DFT results

r2SCAN meta-GGA predicts that the (100) surface of Zr2Ga (I4/mcm) (ending in Zr over Ga) has an electron work function of 3.0 eV. r2SCAN meta-GGA gives the (101̄0) surface plane of calcium cobalt silicide (CaCo₃Si₂) (P6/mmm, No. 191) (Si-terminated, with 2 Co beneath) an electron work function of 4.8 eV. r2SCAN meta-GGA gives the (010) surface plane of strontium rhodium boride (SrRh₂B₂) (Fddd, No. 70) (B-terminated, with SrRh₂ beneath) an electron work function of 3.8 eV. r2SCAN meta-GGA predicts that the (201̄) surface plane of strontium zinc ruthenium oxide (Sr₂ZnRuO₆) (C2/m, No. 12) (Zn-terminated, with SrO₂ beneath) has an electron work function of 4.0 eV.